At the r²SCAN-D4//ωB97X-D3(BJ) level, the gas-phase dissociative electron attachment e⁻ + In(MeCp)Me2 → In(MeCp)Me + CH3⁻ (remark: not checked against measurements) shows a thermochemical reaction threshold ΔE(0 K) of 2.35 eV.

According to ωB97M-V//ωB97X-D3(BJ), the gas-phase dissociative electron attachment e⁻ + Zr(NH2)2(NMe2) → Zr(NH2)2 + NMe2⁻ (remark: not checked against measurements; a ground state's spin is unsure; spin-contaminated) has a thermochemical reaction threshold ΔE(0 K) of 3.49 eV.

At the CCSD(T)//ωB97X-D3(BJ) level, the ionizing collision of an electron with a free MoCl(NH2) molecule producing Mo(NH2) + Cl⁺ + 2e (remark: not checked against measurements; a structure keeps a stray imaginary mode) shows a thermochemical reaction threshold ΔE(0 K) of 17.37 eV.

At the ωB97M-V//ωB97X-D3(BJ) level, the gas-phase dissociative electron attachment e⁻ + C3F8 → i-C3F7⁻ + F (parent molecule: octafluoropropane) (remark: not checked against measurements) shows a thermochemical reaction threshold ΔE(0 K) of 2.42 eV.

According to CCSD(T)//ωB97X-D3(BJ), the gas-phase dissociative electron attachment e⁻ + AlF3(SMe2) → AlF2(SMe2) + F⁻ (remark: not checked against measurements) has a thermochemical reaction threshold ΔE(0 K) of 3.74 eV.

According to B2GP-PLYP-D3(BJ)//ωB97X-D3(BJ), the gas-phase dissociative ionization e⁻ + GaMe2Et → GaMeEt + CH3⁺ + 2 e⁻ (remark: not checked against measurements) has a thermochemical reaction threshold ΔE(0 K) of 12.93 eV.

According to B2GP-PLYP-D3(BJ)//ωB97X-D3(BJ), the gas-phase ion-pair formation e⁻ + C2F3 → CF2C⁺ + F⁻ + e⁻ (parent molecule: trifluorovinyl radical) (remark: not checked against measurements) has a thermochemical reaction threshold ΔE(0 K) of 11.88 eV.

According to ωB97M-V//ωB97X-D3(BJ), the gas-phase dissociative electron attachment e⁻ + PdCp(OH) → PdCp + OH⁻ (remark: not checked against measurements; a ground state's spin is unsure; a structure keeps a stray imaginary mode) has a thermochemical reaction threshold ΔE(0 K) of 0.81 eV.

According to r²SCAN-D4//ωB97X-D3(BJ), the gas-phase dissociative electron attachment e⁻ + LaCl2(NMe2) → LaCl(NMe2)⁻ + Cl (remark: not checked against measurements) has a thermochemical reaction threshold ΔE(0 K) of 4.51 eV.

According to ωB97M-V//ωB97X-D3(BJ), dissociative electron attachment to gas-phase WOF4(AsH3) yielding WOF3(AsH3)⁻ + F (remark: not checked against measurements; a ground state's spin is unsure) has a thermochemical reaction threshold ΔE(0 K) of 3.76 eV.

According to PBE0-D3(BJ)//ωB97X-D3(BJ), the gas-phase dissociative ionization e⁻ + YMe2(OH) → YMe(OH) + CH3⁺ + 2 e⁻ (remark: not checked against measurements) has a thermochemical reaction threshold ΔE(0 K) of 12.63 eV.

According to CCSD(T)//ωB97X-D3(BJ), the gas-phase dissociative electron attachment e⁻ + SiMe(SiH3) → SiMe⁻ + SiH3 (remark: not checked against measurements) has a thermochemical reaction threshold ΔE(0 K) of 1.73 eV.

At the B2GP-PLYP-D3(BJ)//ωB97X-D3(BJ) level, the reaction PH2(OH)(g) + e⁻ → PH2⁺(g) + OH⁻(g) + e⁻ (remark: not checked against measurements) shows a thermochemical reaction threshold ΔE(0 K) of 11.76 eV.

At the r²SCAN-D4//ωB97X-D3(BJ) level, the gas-phase dissociative ionization e⁻ + VCl3(NHMe) → VCl3 + NHMe⁺ (rearranged) + 2 e⁻ (remark: not checked against measurements) shows a thermochemical reaction threshold ΔE(0 K) of 9.25 eV.

At the ωB97M-V//ωB97X-D3(BJ) level, the gas-phase dissociative electron attachment e⁻ + Hhfac → CF3CCHC(O)CF3⁻ + OH (parent molecule: hexafluoroacetylacetone (enol)) (remark: not checked against measurements) shows a thermochemical reaction threshold ΔE(0 K) of 2.11 eV.

At the CCSD(T)//ωB97X-D3(BJ) level, the NCO⁻ + Ga DEA channel of gaseous Ga(NCO) (remark: not checked against measurements) shows a thermochemical reaction threshold ΔE(0 K) of 1.07 eV.

At the CCSD(T)//ωB97X-D3(BJ) level, the gas-phase ion-pair dissociation e⁻ + OsO2F → OsOF⁺ + O⁻ + e⁻ (remark: not checked against measurements; some of this molecule's thresholds have a large triples correction; a ground state's spin is unsure) shows a thermochemical reaction threshold ΔE(0 K) of 14.24 eV.

According to B2GP-PLYP-D3(BJ)//ωB97X-D3(BJ), the gas-phase dissociative ionization e⁻ + InMe2(OiPr) → InMe2 + OiPr⁺ (rearranged) + 2 e⁻ (remark: not checked against measurements) has a thermochemical reaction threshold ΔE(0 K) of 9.11 eV.

According to r²SCAN-D4//ωB97X-D3(BJ), the gas-phase dissociative electron attachment e⁻ + V(NEtMe)4 → V(NEtMe)3 + NEtMe⁻ (remark: not checked against measurements) has a thermochemical reaction threshold ΔE(0 K) of 2.43 eV.

According to PBE0-D3(BJ)//ωB97X-D3(BJ), the gas-phase dissociative ionization e⁻ + CrO2Cl → CrO2 + Cl⁺ + 2 e⁻ (remark: not checked against measurements; the double hybrid and the other functionals disagree) has a thermochemical reaction threshold ΔE(0 K) of 16.50 eV.

At the ωB97M-V//ωB97X-D3(BJ) level, the reaction Zr(SH)3(g) + e⁻ → Zr(SH)2⁺(g) + SH⁻(g) + e⁻ (remark: not checked against measurements) shows a thermochemical reaction threshold ΔE(0 K) of 8.52 eV.

According to B2GP-PLYP-D3(BJ)//ωB97X-D3(BJ), the gas-phase dissociative ionization e⁻ + Ta(NtBu)Br2 → Ta(NtBu)Br⁺ + Br + 2 e⁻ (remark: not checked against measurements) has a thermochemical reaction threshold ΔE(0 K) of 11.44 eV.

At the B2GP-PLYP-D3(BJ)//ωB97X-D3(BJ) level, the gas-phase dissociative electron attachment e⁻ + BrNO → NBr⁻ (as loosely held pieces) + O (remark: not checked against measurements) shows a thermochemical reaction threshold ΔE(0 K) of 4.11 eV.

At the B2GP-PLYP-D3(BJ)//ωB97X-D3(BJ) level, loss of a neutral B atom on electron ionization of gaseous B(PH3) to leave PH3⁺ and 2 free electrons (remark: not checked against measurements; a ground state's spin is unsure) shows a thermochemical reaction threshold ΔE(0 K) of 10.09 eV.

According to ωB97M-V//ωB97X-D3(BJ), the gas-phase ion-pair dissociation e⁻ + NiCl2(PH3) → NiCl(PH3)⁺ + Cl⁻ + e⁻ (remark: not checked against measurements) has a thermochemical reaction threshold ΔE(0 K) of 7.61 eV.

At the r²SCAN-D4//ωB97X-D3(BJ) level, the ionizing collision of an electron with a free SbOF2 molecule producing SbOF + F⁺ + 2e (remark: not checked against measurements) shows a thermochemical reaction threshold ΔE(0 K) of 20.66 eV.

According to CCSD(T)//ωB97X-D3(BJ), the gas-phase dissociative ionization e⁻ + SiCl2(NHMe2) → SiCl(NHMe2)⁺ + Cl + 2 e⁻ (remark: not checked against measurements) has a thermochemical reaction threshold ΔE(0 K) of 10.33 eV.

According to B2GP-PLYP-D3(BJ)//ωB97X-D3(BJ), the gas-phase dissociative electron attachment e⁻ + TaCl3(NEtMe) → TaCl3 + NEtMe⁻ (remark: not checked against measurements; a ground state's spin is unsure) has a thermochemical reaction threshold ΔE(0 K) of 3.42 eV.

At the ωB97M-V//ωB97X-D3(BJ) level, the gas-phase ion-pair formation e⁻ + SnMe2(OH) → SnMe(OH)⁺ + CH3⁻ + e⁻ (remark: not checked against measurements) shows a thermochemical reaction threshold ΔE(0 K) of 9.44 eV.

According to r²SCAN-D4//ωB97X-D3(BJ), the gas-phase dissociative ionization e⁻ + HfCp2H → HfCp2 + H⁺ + 2 e⁻ (remark: not checked against measurements; a ground state's spin is unsure) has a thermochemical reaction threshold ΔE(0 K) of 16.88 eV.

At the CCSD(T)//ωB97X-D3(BJ) level, the gas-phase ion-pair formation e⁻ + XeF2 → XeF⁺ + F⁻ + e⁻ (remark: not checked against measurements) shows a thermochemical reaction threshold ΔE(0 K) of 9.44 eV.

At the r²SCAN-D4//ωB97X-D3(BJ) level, the gas-phase ion-pair formation e⁻ + MoF2Cl2 → MoF2Cl⁺ + Cl⁻ + e⁻ (remark: not checked against measurements) shows a thermochemical reaction threshold ΔE(0 K) of 9.05 eV.